crystal; case; functional; remark; transition level above valence band of 4H-SiC (+2/0) [eV]
oxygen vacancy near the interface of nitridation-treated SiO₂ on the polar surfaces of 4H-SiC; 3.9 Å into the amorphous SiO2 from interface 1, the Si face, (0001), of 4H-SiC against nitrided SiO2, at a site bonded to 2 Si; TASK; "one site in one model; one charge is only metastable; not converged with the cell's size; the same calculation in HSE06 missed its lab check"; -0.13